Calculated properties

ordered Ga0.5Al0.5N (R3m), point defect Ga_Al^{×}, supercell of 28 atoms
functional: r²SCAN
computed maximum bandgap in the neighbourhood of the Fermi energy: 3.127 eV
computed HOMO-LUMO energy gap ΔE_HL: 3.127 eV

GaAl2Sb3 (Imm2), (010) surface plane, film thickness 19.6 Å
functional: r²SCAN
valence band maximum below the vacuum level: 4.9 eV